Simulation summary

1. CrO2I + I⁻ channel of DEA to gaseous CrO2I2: B2GP-PLYP-D3(BJ)//ωB97X-D3(BJ) (remark: not checked against measurements; the double hybrid and the other functionals disagree; spin-contaminated) thermodynamic threshold (T = 0 K) 2.45 eV
2. gas-phase dissociative ionization e⁻ + Ru(EtCp)(CO)2 → Ru(EtCp)(CO) + CO⁺ + 2 e⁻: r²SCAN-D4//ωB97X-D3(BJ) (remark: not checked against measurements) thermodynamic threshold (T = 0 K) 16.41 eV
3. the gas-phase dissociative electron attachment e⁻ + WF2(OH) → WF2 + OH⁻: PBE0-D3(BJ)//ωB97X-D3(BJ) (remark: not checked against measurements; a ground state's spin is unsure) thermodynamic threshold (T = 0 K) 2.94 eV
4. polar dissociation of an isolated MnCl(CO)3 molecule to MnCl(CO)2⁻ and CO⁺ by electron impact: ωB97M-V//ωB97X-D3(BJ) (remark: not checked against measurements; the double hybrid and the other functionals disagree; a ground state's spin is unsure; spin-contaminated) thermodynamic threshold (T = 0 K) 13.22 eV
5. gas-phase ion-pair formation e⁻ + Nb(OMe)3 → Nb(OMe)2⁺ + OCH3⁻ + e⁻: r²SCAN-D4//ωB97X-D3(BJ) (remark: not checked against measurements) thermodynamic threshold (T = 0 K) 9.35 eV
6. TeCl(g) + e⁻ → Te⁻(g) + Cl(g): PBE0-D3(BJ)//ωB97X-D3(BJ) (remark: not checked against measurements) thermodynamic threshold (T = 0 K) 0.81 eV
7. the gas-phase dissociative ionization e⁻ + Si2Cl6 → Si(SiCl3)Cl2 + Cl⁺ + 2 e⁻: B2GP-PLYP-D3(BJ)//ωB97X-D3(BJ) (remark: not checked against measurements) thermodynamic threshold (T = 0 K) 17.42 eV
8. the gas-phase dissociative ionization e⁻ + LaS → La + S⁺ + 2 e⁻: CCSD(T)//ωB97X-D3(BJ) (remark: not checked against measurements; includes a large, rough spin-orbit shift; spin-contaminated; an atom's spin-orbit lowering may be too small) thermodynamic threshold (T = 0 K) 15.95 eV
9. gas-phase ion-pair formation e⁻ + PGMEA → CH3OCH2CHCH3⁺ (rearranged) + OAc⁻ + e⁻, parent molecule: 1-methoxy-2-propyl acetate: ωB97M-V//ωB97X-D3(BJ) (remark: not checked against measurements) thermodynamic threshold (T = 0 K) 6.54 eV
10. gas-phase dissociative ionization e⁻ + GaMe2(CH2Ph) → GaMe2 + CH2Ph⁺ + 2 e⁻: r²SCAN-D4//ωB97X-D3(BJ) (remark: not checked against measurements) thermodynamic threshold (T = 0 K) 9.84 eV
11. SiI3 + Cl⁻ channel of DEA to gaseous SiClI3: PBE0-D3(BJ)//ωB97X-D3(BJ) (remark: not checked against measurements) thermodynamic threshold (T = 0 K) 0.66 eV
12. polar dissociation of an isolated RuCl2(CO)3 molecule to RuCl2(CO)2⁻ and CO⁺ by electron impact: r²SCAN-D4//ωB97X-D3(BJ) (remark: not checked against measurements) thermodynamic threshold (T = 0 K) 12.14 eV
13. the gas-phase ion-pair formation e⁻ + SiH3(hmds) → SiH2(hmds)⁺ + H⁻ + e⁻, hmds: bis(trimethylsilyl)amido: r²SCAN-D4//ωB97X-D3(BJ) (remark: not checked against measurements) thermodynamic threshold (T = 0 K) 9.10 eV
14. SH⁻ formation via the gas-phase ion-pair process Bi(SH) + e → SH⁻ + Bi⁺ + e: ωB97M-V//ωB97X-D3(BJ) (remark: not checked against measurements; an atom's spin-orbit lowering may be too small) thermodynamic threshold (T = 0 K) 7.25 eV
15. the gas-phase dissociative ionization e⁻ + HfCl3(NC4H8) → HfCl3 + NC4H8⁺ (rearranged) + 2 e⁻, ligand: pyrrolidino: B2GP-PLYP-D3(BJ)//ωB97X-D3(BJ) (remark: not checked against measurements) thermodynamic threshold (T = 0 K) 9.52 eV
16. the gas-phase dissociative electron attachment e⁻ + TaO(OH) → Ta(OH) + O⁻: ωB97M-V//ωB97X-D3(BJ) (remark: not checked against measurements; spin-contaminated) thermodynamic threshold (T = 0 K) 6.52 eV
17. gas-phase dissociative ionization e⁻ + GaH(OMe)2 → Ga(OMe)2⁺ + H + 2 e⁻: r²SCAN-D4//ωB97X-D3(BJ) (remark: not checked against measurements) thermodynamic threshold (T = 0 K) 10.75 eV
18. gas-phase dissociative electron attachment e⁻ + MoPhF5 → MoF5 + Ph⁻: B2GP-PLYP-D3(BJ)//ωB97X-D3(BJ) (remark: not checked against measurements) thermodynamic threshold (T = 0 K) 0.59 eV
19. electron-impact fragmentation of WHF gas into the cation WF⁺ and the atomic anion H⁻: CCSD(T)//ωB97X-D3(BJ) (remark: not checked against measurements) thermodynamic threshold (T = 0 K) 10.34 eV
20. gas-phase dissociative ionization e⁻ + GaH3(OMe2) → GaH2(OMe2)⁺ + H + 2 e⁻: PBE0-D3(BJ)//ωB97X-D3(BJ) (remark: not checked against measurements) thermodynamic threshold (T = 0 K) 8.89 eV
21. the gas-phase ion-pair formation e⁻ + MoCl3Br2 → MoCl2Br2⁺ + Cl⁻ + e⁻: PBE0-D3(BJ)//ωB97X-D3(BJ) (remark: not checked against measurements) thermodynamic threshold (T = 0 K) 6.92 eV
22. dissociative electron attachment to gas-phase AlH2F yielding AlH2⁻ + F: B2GP-PLYP-D3(BJ)//ωB97X-D3(BJ) (remark: not checked against measurements) thermodynamic threshold (T = 0 K) 5.84 eV
23. the gas-phase dissociative electron attachment e⁻ + SiMe2(CF3) → SiMe2⁻ + CF3: B2GP-PLYP-D3(BJ)//ωB97X-D3(BJ) (remark: not checked against measurements) thermodynamic threshold (T = 0 K) 2.28 eV
24. gas-phase dissociative electron attachment e⁻ + HfCl4(NMe3) → HfCl3(NMe3) + Cl⁻: r²SCAN-D4//ωB97X-D3(BJ) (remark: not checked against measurements) thermodynamic threshold (T = 0 K) 1.53 eV
25. ionizing collision of an electron with a free RuHF molecule producing RuH + F⁺ + 2e: CCSD(T)//ωB97X-D3(BJ) (remark: not checked against measurements; a ground state's spin is unsure) thermodynamic threshold (T = 0 K) 21.82 eV
26. gas-phase dissociative electron attachment e⁻ + ZrCp(NMe2) → ZrCp⁻ + NMe2: B2GP-PLYP-D3(BJ)//ωB97X-D3(BJ) (remark: not checked against measurements) thermodynamic threshold (T = 0 K) 3.34 eV
27. the gas-phase dissociative ionization e⁻ + SnOBr2 → SnOBr⁺ (rearranged) + Br + 2 e⁻: B2GP-PLYP-D3(BJ)//ωB97X-D3(BJ) (remark: not checked against measurements) thermodynamic threshold (T = 0 K) 10.67 eV
28. the gas-phase dissociative electron attachment e⁻ + Mo(CO)3(PF3) → Mo(CO)3⁻ + PF3: PBE0-D3(BJ)//ωB97X-D3(BJ) (remark: not checked against measurements) thermodynamic threshold (T = 0 K) 0.22 eV
29. gas-phase DI channel e⁻ + RuI2(CO)2 → 2e⁻ + RuI(CO)2⁺ + I: PBE0-D3(BJ)//ωB97X-D3(BJ) (remark: not checked against measurements) thermodynamic threshold (T = 0 K) 10.54 eV
30. gas-phase dissociative ionization e⁻ + PtMe2 → PtMe⁺ + CH3 + 2 e⁻: ωB97M-V//ωB97X-D3(BJ) (remark: not checked against measurements; spin-contaminated; lacks the spin-orbit correction) thermodynamic threshold (T = 0 K) 11.54 eV
31. gas-phase dissociative electron attachment e⁻ + 1,3,5-C6H3F3 → C6H3F2 (SMILES Fc1c[c]cc(F)c1) + F⁻, parent molecule: 1,3,5-trifluorobenzene: PBE0-D3(BJ)//ωB97X-D3(BJ) (remark: not checked against measurements) thermodynamic threshold (T = 0 K) 2.12 eV
32. RuFCl + F⁻ channel of DEA to gaseous RuF2Cl: ωB97M-V//ωB97X-D3(BJ) (remark: not checked against measurements) thermodynamic threshold (T = 0 K) 0.02 eV